Simulation summary

CoFe₂P₆ [P-1], wavelength: 248
functional: HSE
refractive index n at 248 nm from the HSE06 band structure: 3.69
birefringence at 248 nm from the HSE06 band structure: 0.422